{"formula": "CsPd2As2", "sg": "C2/m, No. 12", "xc": "r²SCAN", "bulk resistivity at room temperature [μΩ-cm]": 52}